| Compound | Theory | Remark | Result |
|---|---|---|---|
| Im-3m Li(110) on Pm-3m HfIr3(110), fit 2 | r²SCAN+rVV10 | - | work of interfacial separation 3.12 J/m²; minimum interfacial distance 2.44 Å; contact potential difference Φ(Li) − Φ(HfIr3) -1.38 eV |
| orthorhombic Cs2Se3(010) covered by cubic ZnS(110) | r²SCAN+rVV10 | - | work of interfacial separation 0.181 J/m²; minimum interfacial distance 3.62 Å; interface dipole barrier 0.780 eV |
| P63/mmc Tm(0001) on Pmc21 AlGaN2(010) [wurtzite (10-10)] | r²SCAN+rVV10 | this method failed a lab check: work of separation | work of interfacial separation 3.39 J/m² |
| rhombohedral LaAlO3(0001) covered by rhombohedral Sr3P2O8(0001) | r²SCAN+rVV10 | - | work of interfacial separation 1.18 J/m²; minimum interfacial distance 2.35 Å; interface dipole barrier -1.28 eV |
| cubic PbTe(100) covered by tetragonal RbAlF4(001) | r²SCAN+rVV10 | - | work of interfacial separation 0.138 J/m²; minimum interfacial distance 3.69 Å; interface dipole barrier -0.208 eV |
| hexagonal CdS(10-10) covered by tetragonal BaTiO3(100) | r²SCAN+rVV10 | - | work of interfacial separation 0.752 J/m²; minimum interfacial distance 2.22 Å; interface dipole barrier -0.834 eV |
| I4/mcm Fe2B(001) on P-1 HfZrO4(001) [baddeleyite (001)] | r²SCAN+rVV10 | this method failed a lab check: work of separation | work of interfacial separation 2.06 J/m² |
| hexagonal GaN(10-10) covered by orthorhombic AlInN2(010) [wurtzite (10-10)] | r²SCAN+rVV10 | - | work of interfacial separation 4.10 J/m²; minimum interfacial distance 1.96 Å; interface dipole barrier -0.697 eV |
| tetragonal CuGaS2(101) covered by cubic Na2Se(110) | r²SCAN+rVV10 | - | work of interfacial separation 0.688 J/m²; minimum interfacial distance 2.34 Å; interface dipole barrier -1.45 eV |
| F-43m CdS(110) on F-43m InP(110) | r²SCAN+rVV10 | - | work of interfacial separation 1.39 J/m²; minimum interfacial distance 2.52 Å; interface dipole barrier 0.196 eV |
| tetragonal CuGaS2(110) covered by cubic HfPdSn(110) | r²SCAN+rVV10 | - | work of interfacial separation 1.62 J/m²; minimum interfacial distance 2.39 Å; interface dipole barrier -0.441 eV |
| hexagonal WSe2(0001) covered by cubic Cu3TaTe4(110) | r²SCAN+rVV10 | - | work of interfacial separation 0.261 J/m²; minimum interfacial distance 2.43 Å; interface dipole barrier 0.446 eV |
| tetragonal CaHBr(001) covered by hexagonal MoS2(0001) | r²SCAN+rVV10 | - | work of interfacial separation 0.241 J/m²; minimum interfacial distance 3.62 Å; interface dipole barrier 0.0748 eV |
| tetragonal LaSF(001) covered by cubic TiN(100) | r²SCAN+rVV10 | this method failed a lab check: work of separation | work of interfacial separation 0.689 J/m² |
| Fm-3m VH2(111) on Fm-3m TaN(100) | r²SCAN+rVV10 | - | work of interfacial separation 2.11 J/m²; minimum interfacial distance 1.87 Å; contact potential difference Φ(VH2) − Φ(TaN) 1.34 eV |
| cubic SrO(100) covered by trigonal Ge2As2Te5(0001) | r²SCAN+rVV10 | - | work of interfacial separation 0.387 J/m²; minimum interfacial distance 3.46 Å; interface dipole barrier 0.764 eV |
| cubic NaI(100) covered by tetragonal Ba4As2O(001) | r²SCAN+rVV10 | - | work of interfacial separation 0.336 J/m²; minimum interfacial distance 2.94 Å; interface dipole barrier -1.69 eV |
| tetragonal GeO2(110) covered by monoclinic Sr2Ru3O10(100) | r²SCAN+rVV10 | this method failed a lab check: work of separation | work of interfacial separation 0.547 J/m² |
| hexagonal BaAgSb(0001) covered by rhombohedral Y2C(0001) | r²SCAN+rVV10 | this method failed a lab check: work of separation | work of interfacial separation 0.422 J/m² |
| tetragonal Cu2CdGeTe4(110) covered by cubic Ni(110) | r²SCAN+rVV10 | this method failed a lab check: work of separation | work of interfacial separation 2.35 J/m² |
| tetragonal RuO2(110) covered by tetragonal Hf2Si(001) | r²SCAN+rVV10 | - | work of interfacial separation 5.71 J/m²; minimum interfacial distance 2.03 Å; contact potential difference Φ(Hf2Si) − Φ(RuO2) -1.05 eV |
| tetragonal Sr2Nb5O9(001) covered by tetragonal Zr3Te(100) | r²SCAN+rVV10 | - | work of interfacial separation 2.30 J/m²; minimum interfacial distance 2.20 Å; contact potential difference Φ(Zr3Te) − Φ(Sr2Nb5O9) 0.304 eV |
| cubic Ir3Ge7(100) covered by tetragonal CoGa3(001) | r²SCAN+rVV10 | - | work of interfacial separation 2.50 J/m²; minimum interfacial distance 2.31 Å; contact potential difference Φ(CoGa3) − Φ(Ir3Ge7) 0.0717 eV |
| monoclinic GdTaO4(010) covered by cubic TiN(100) | r²SCAN+rVV10 | this method failed a lab check: work of separation | work of interfacial separation 0.747 J/m² |